Computed values

## reaction CH* → C* + H* on Si-terminated tetragonal WSi2(112) precovered with 12.1 O per nm², slab cell with a surface area of 1.24 nm²
harmonic transition-state theory on rev-vdW-DF2 results
remark: this method missed its lab check on clean surfaces' barriers; the surface itself rearranges; the layer rearranges into a higher form than its reference, and a lower one may exist; may include a further rebuilding of the surface
log10 of the forward rate constant in s⁻¹ (200 °C): 4.7
log10 of the forward rate constant in s⁻¹ (300 °C): 6.3
log10 of the forward rate constant in s⁻¹ (400 °C): 7.3
log10 of the backward rate constant in s⁻¹ (300 °C, per site at unit coverages): 11.1

## tetragonal (P42/nmc) HfO2 with S on 1.56% of the anion sites, stress-free, Hf32O63S cell
r2SCAN+rVV10 results
remark: the tetragonal cell is distorted, and is tetragonal only on average
volume per cation site: 33.90 Å³